First-principles data

OH-terminated amorphous SiO2 (4.1 OH nm⁻²), reaction O-H* + Ru(EtCp)(NC4H4) → O-Ru(EtCp)* + pyrrole (Ru(EtCp)(NC4H4) = (ethylcyclopentadienyl)(pyrrolyl)ruthenium) at a full inhibitor layer of (dimethylamino)trimethylsilane (bound by SiMe3(NMe2) + H* → SiC3H9* + C2H7N; 2.8 per nm²), less one molecule per cell,, 1.45 nm² cell
functional: r2SCAN+rVV10
remark: not checked against measurements; from a constrained structure, not a true saddle; one patch of a glass that a learned potential made; the slab has a lower form; the top may be a constrained point on the way into the layer
transition-state energy referenced to the reactants at infinite separation: 0.35 eV
energy barrier with respect to the adsorbed state: 1.08 eV
ΔETS, inhibited minus uninhibited surface, each at its best site: 0.80 eV

clean TiN (100) facet, reaction [C5H7N2]* + Ru(tmm)(CO)3 → [C5H7N2]Ru(tmm)(CO)2* + CO (Ru(tmm)(CO)3 = tricarbonyl(trimethylenemethane)ruthenium) at a full inhibitor layer of 1,3-dimethylimidazol-2-ylidene (bound by IMe → C5H7N2* + ½ H2; 3.4 per nm²), less one molecule per cell,, 1.78 nm² cell
functional: rev-vdW-DF2//r2SCAN+rVV10
remark: not checked against measurements; from a constrained structure, not a true saddle
transition-state energy referenced to the reactants at infinite separation: 3.17 eV
energy barrier with respect to the adsorbed state: 3.71 eV